Simulation summary

When the recoil ejection of SiCl from the surface of H-terminated Si(100)-(2×1) (initially one H per dimer atom) with 0.8 H atoms per nm² replaced by Cl (kick along the outward normal to the group SiCl as a whole, which has 3 Si-Si bonds to the surface and whose Si lies 1.94 Å below the highest atom, 1.18 nm² cell at 0 K) is calculated with DFT-r2SCAN (remark: on a coarse k-mesh that may miss the band edges), the calculated band-gap energy of the slab before the impulse is applied is 1.70 eV.